GaAs (F-43m, no. 216), ordered alloy formed by replacing 1 out of every 8 Ga atoms with Cd, electrically neutral F-43m cell of Ga7CdAs8, shear loading along [11-2] on (111), fully relaxed apart from the imposed shear by r2SCAN → length of the most stretched Ga–As bond at 17.5% shear strain 2.518 Å, length of the most stretched Ga–As bond at 21% shear strain 2.529 Å, length of the most stretched Ga–As bond at 24.5% shear strain 2.541 Å, length of the most stretched Ga–As bond at 28% shear strain 2.555 Å, length of the most stretched Ga–As bond at 31.5% shear strain 2.572 Å, length of the most stretched Ga–As bond at 35% shear strain 2.592 Å